Simulation summary

IGZO [P2/m, #10], native oxygen interstitial (O_i), cation-ordered structure, total magnetic moment 0 μB for q = +2 and 1 μB for q = +1 by DD-r2SCAN (remark: one vibration describes it poorly; the carrier changes its orbital on the way; from an extrapolated curve; such barriers missed their lab check, and real ones can be far lower) => Marcus capture barrier (electron capture at charge +2) 0.01 eV, Marcus capture barrier (hole capture at charge +1) 0.51 eV
amorphous phase of In-Ga-Zn-O with 3:1:1 cation stoichiometry, O atom (bonded to 3 Ga; 2.85 Å from the defect) at an O vacancy holding one H (charge +1; as H on metal; the missing O was bonded to 2 In and 2 Zn; nearest metals Zn at 1.8 Å, In at 2.2 Å, Zn at 2.6 Å, In at 3.1 Å and Ga at 3.1 Å) by HSE06 on r2SCAN geometries (remark: such values missed their lab check; a learned potential made the glass) => quadrupole coupling C_Q of ¹⁷O 6.22 MHz
bare Co(0001) surface, surface Co atom (bonded to H and 9 Co; level with the adsorbate-free surface's top heavy atom; one of 2 alike) beside reacted SiH(NMe2)3 (split into C6H18N3Si (on Co) and H (on Co)), coverage = 1.19/nm2 by r2SCAN ΔSCF on r2SCAN+rVV10 geometries (remark: its lab check passed, but had no case like this; its calibration, in a metal, may not carry over; other products may be lower; about the mean of a spin-split line) => core-level Co 2p3/2 binding energy (from the Fermi level, calibrated to one measured line) 778.37 eV
amorphous In-Zn oxide (In:Zn = 1:5), metal atom (of those within 4 Å) whose 1s level changes most at an O vacancy (charge +2) by HSE06 on r2SCAN geometries (remark: such values missed their lab check; a learned potential made the glass; some sites include a lasting rearrangement of the glass) => size of the quadrupole coupling C_Q of ⁶⁷Zn (mean over 7 sites where that is Zn) 41.2 MHz, size of the quadrupole coupling C_Q of ⁶⁷Zn (lowest of 7 sites where that is Zn) 12.3 MHz, size of the quadrupole coupling C_Q of ⁶⁷Zn (highest of 7 sites where that is Zn) 59.4 MHz, scatter (1σ) of the size of the quadrupole coupling C_Q of ⁶⁷Zn (over 7 sites where that is Zn) 19.7 MHz